Simulation summary

Compound; Space group; Case; Functional; Result
Ti2N2ClBr; #25; -; PBE+D3(BJ); longest distance from N to its first shell of neighbours 2.002 Å
YSc2N3 (yttrium scandium nitride); #12; +3% equibiaxial strain in (100); r²SCAN; "longest distance from N to its first shell of neighbours 2.450 Å; strain normal to the (100) plane -1.343 %"
GeSi2N4; Pm; at 10 GPa; GGA-PBEsol; "longest distance from N to its first shell of neighbours 1.824 Å; change in volume -4.124 %"
YInAlN3 (yttrium indium aluminum nitride); #44; pressurized to 8 GPa; r²SCAN; "longest distance from N to its first shell of neighbours 2.394 Å; change in volume -3.824 %"
Hf2Ti3Mo3N8 (hafnium titanium molybdenum nitride); #6; pressurized to 10 GPa; GGA-PBE; "longest distance from N to its first shell of neighbours 2.437 Å; change in volume -3.521 %"
Sc3In2N5; C2/m; -2.25% uniaxial strain along [001]; GGA-PBE; "longest distance from N to its first shell of neighbours 2.340 Å; mean transverse strain 0.481 %"
ordered Ge1.5Si1.5N4; #44; uniaxial strain ∥ [100]: +0.75%; GGA-PBE; "longest distance from N to its first shell of neighbours 2.010 Å; mean transverse strain -0.136 %"
Ge2SiN4; #9; +0.75% equibiaxial strain in (001); GGA-PBEsol; "longest distance from N to its first shell of neighbours 1.880 Å; strain normal to the (001) plane -0.468 %"
ZnMgSi2N4; #7; uniaxial strain ∥ [010]: +2.4%; GGA-PBEsol; "longest distance from N to its first shell of neighbours 1.784 Å; mean transverse strain -0.597 %"
In2GaAlN4 (indium gallium aluminum nitride); #7; +0.8% equibiaxial strain in (001); GGA-PBEsol; "longest distance from N to its first shell of neighbours 2.167 Å; strain normal to the (001) plane -0.431 %"
ordered Ga0.75Al0.25N; #8; uniaxial strain ∥ [001]: -1.2%; GGA-PBEsol; "longest distance from N to its first shell of neighbours 1.958 Å; mean transverse strain 0.297 %"
NbTa3CN3; #8; pressurized to 12 GPa; r²SCAN; "longest distance from N to its first shell of neighbours 2.084 Å; change in volume -4.467 %"
ordered Zr0.2Ti0.8N; #71; -; r²SCAN; longest distance from N to its first shell of neighbours 2.228 Å
ordered Sn0.5Ge0.5N; #46; -3% equibiaxial strain in (010); GGA-PBE; "longest distance from N to its first shell of neighbours 1.898 Å; strain normal to the (010) plane 1.882 %"
Nb3MoN4 (niobium molybdenum nitride); #25; uniaxial strain ∥ [010]: +1.5%; r²SCAN; "longest distance from N to its first shell of neighbours 2.245 Å; mean transverse strain -0.301 %"
InGaAlN3; Imm2; -; GGA-PBEsol; longest distance from N to its first shell of neighbours 2.135 Å
Sc5AlN6 (scandium aluminum nitride); #12; -1% equibiaxial strain in (001); GGA-PBEsol; "longest distance from N to its first shell of neighbours 2.251 Å; strain normal to the (001) plane 0.634 %"
Hf3ZrTi2N6; P-1; -1.6% biaxial strain in the (001) plane; r²SCAN; "longest distance from N to its first shell of neighbours 2.254 Å; strain normal to the (001) plane 1.219 %"
InGaN2; Cm; -0.5% uniaxial strain along [010]; GGA-PBEsol; "longest distance from N to its first shell of neighbours 2.175 Å; mean transverse strain 0.135 %"
ZrTi3V2N6; Pmm2; -; GGA-PBEsol; longest distance from N to its first shell of neighbours 2.218 Å
ordered Ta0.5Nb0.5N; #12; uniaxial strain ∥ [100]: -2.4%; r²SCAN; "longest distance from N to its first shell of neighbours 2.357 Å; mean transverse strain 0.831 %"
Sn3GeSi2N8; Pm; +0.75% biaxial strain in the (010) plane; GGA-PBEsol; "longest distance from N to its first shell of neighbours 2.036 Å; strain normal to the (010) plane -0.316 %"
W3Mo2N5; Amm2; +0.8% biaxial strain in the (100) plane; GGA-PBEsol; "longest distance from N to its first shell of neighbours 2.218 Å; strain normal to the (100) plane -0.514 %"
Ga2B3N3P2; Cm; at 15 GPa; GGA-PBE; "longest distance from N to its first shell of neighbours 1.778 Å; change in volume -7.111 %"
Ga6N5P; Cm; +1.5% biaxial strain in the (001) plane; GGA-PBEsol; "longest distance from N to its first shell of neighbours 2.039 Å; strain normal to the (001) plane -1.122 %"
TaNb2N3; Amm2; -1.5% uniaxial strain along [100]; GGA-PBEsol; "longest distance from N to its first shell of neighbours 2.222 Å; mean transverse strain 0.278 %"
Zr4CN3; #65; +1.5% equibiaxial strain in (001); GGA-PBE; "longest distance from N to its first shell of neighbours 2.375 Å; strain normal to the (001) plane -0.911 %"
HfTi2CN2; #71; -; GGA-PBEsol; longest distance from N to its first shell of neighbours 2.196 Å
ordered Ga0.5Al0.5N; #31; pressurized to 2 GPa; GGA-PBEsol; "longest distance from N to its first shell of neighbours 1.948 Å; change in volume -0.997 %"
ordered Ge0.5Si2.5N4; #6; +2% equibiaxial strain in (001); r²SCAN; "longest distance from N to its first shell of neighbours 1.845 Å; strain normal to the (001) plane -1.467 %"
ZrTa2NbN4 (zirconium tantalum niobium nitride); #65; pressurized to 1.5 GPa; r²SCAN; "longest distance from N to its first shell of neighbours 2.231 Å; change in volume -0.469 %"
In3AlN4; Cm; -0.75% biaxial strain in the (001) plane; r²SCAN; "longest distance from N to its first shell of neighbours 2.221 Å; strain normal to the (001) plane 0.683 %"